At the r²SCAN level, Ba₃Rh₂Zn [P2₁/c, No. 14] shows a mean Bader effective charge QB of Ba of 1.05 e, a mean Bader effective charge QB of Rh of -1.35 e and a mean Bader effective charge QB of Zn of -0.44 e.

At the r²SCAN level, Ti₃VMo₄ [Immm, No. 71] shows a mean Bader effective charge QB of Ti of 0.97 e, a mean Bader effective charge QB of V of 0.38 e and a mean Bader effective charge QB of Mo of -0.82 e.

According to r²SCAN+rVV10, LiSbBr₄ [P2/m, No. 10] has a mean Bader effective charge QB of Li of 0.91 e, a mean Bader effective charge QB of Sb of 1.41 e and a mean Bader effective charge QB of Br of -0.58 e.

At the r²SCAN level, BaVO3Cl [Pnma] shows a mean Bader effective charge QB of Ba of 1.66 e, a mean Bader effective charge QB of V of 2.27 e, a mean Bader effective charge QB of O of -1.05 e and a mean Bader effective charge QB of Cl of -0.78 e.

At the r²SCAN+rVV10 level, C₆H₁₅ClN₂S [P-1, No. 2] shows a mean Bader effective charge QB of C of 0.22 e, a mean Bader effective charge QB of H of 0.13 e, a mean Bader effective charge QB of N of -1.21 e, a mean Bader effective charge QB of S of -0.10 e and a mean Bader effective charge QB of Cl of -0.76 e.

According to r²SCAN, MnPd₂Cu [Fm-3m, No. 225] has a mean Bader effective charge QB of Mn of 0.92 e, a mean Bader effective charge QB of Pd of -0.53 e and a mean Bader effective charge QB of Cu of 0.15 e.

According to r²SCAN, Pd₂CrSe₂ [Ibam, No. 72] has a mean Bader effective charge QB of Pd of 0.03 e, a mean Bader effective charge QB of Cr of 0.94 e and a mean Bader effective charge QB of Se of -0.50 e.

At the r²SCAN+rVV10 level, CeAg₂Cl₈ [C2/c, No. 15] shows a mean Bader effective charge QB of Ag of 0.63 e, a mean Bader effective charge QB of Ce of 2.20 e and a mean Bader effective charge QB of Cl of -0.43 e.

According to r²SCAN+U, Mn2CrV3(PO4)6 [P1] has a mean Bader effective charge QB of Mn of 1.63 e, a mean Bader effective charge QB of Cr of 2.02 e, a mean Bader effective charge QB of V of 2.24 e, a mean Bader effective charge QB of P of 3.90 e and a mean Bader effective charge QB of O of -1.48 e.

At the r²SCAN level, Sr₃Tl₅ [Cmcm, No. 63] shows a mean Bader effective charge QB of Sr of 1.35 e and a mean Bader effective charge QB of Tl of -0.81 e.

At the r²SCAN level, CaPd2P [Cmcm] shows a mean Bader effective charge QB of Ca of 1.40 e, a mean Bader effective charge QB of Pd of -0.44 e and a mean Bader effective charge QB of P of -0.52 e.

According to r²SCAN, Sr₄Pd₄Sn₃ [C2/c, No. 15] has a mean Bader effective charge QB of Sr of 1.35 e, a mean Bader effective charge QB of Pd of -1.03 e and a mean Bader effective charge QB of Sn of -0.42 e.

According to r²SCAN, Ta₃Pt₂N [P4₁32, No. 213] has a mean Bader effective charge QB of Ta of 1.44 e, a mean Bader effective charge QB of Pt of -1.26 e and a mean Bader effective charge QB of N of -1.79 e.

According to r²SCAN, Pd2AgSb [Fm-3m] has a mean Bader effective charge QB of Pd of -0.26 e, a mean Bader effective charge QB of Ag of 0.11 e and a mean Bader effective charge QB of Sb of 0.42 e.

At the r²SCAN level, Ba₂Cu₄USe₆ [P2₁/c, No. 14] shows a mean Bader effective charge QB of Ba of 1.47 e, a mean Bader effective charge QB of Cu of 0.33 e, a mean Bader effective charge QB of U of 1.89 e and a mean Bader effective charge QB of Se of -1.03 e.

At the r²SCAN+rVV10 level, Hg4TeS3 [Pmn21] shows a mean Bader effective charge QB of Hg of 0.49 e, a mean Bader effective charge QB of Te of -0.17 e and a mean Bader effective charge QB of S of -0.60 e.